Calculations on one He atom in a-MgAl<sub>2</sub>O<sub>4</sub> (at one cell's lowest site, centred 2.4 Å from the nearest atom of the undisturbed glass, closest contact He to O 2.46 Å, at rest) with r²SCAN+rVV10 (remark: a learned potential made the glass) yield a net Bader charge of the helium atom of -0.04 e, a largest shift in position of a host atom of 0.06 angstrom and a host strain energy of 0.02 eV.
With r²SCAN, we obtain for a He<sub>i</sub> center in orthorhombic MoN (Pnma) (most stable site, He next to 4 N and 3 Mo) a He Bader charge of -0.09 e and a volume of the He atom's Bader basin of 3.0 Å³.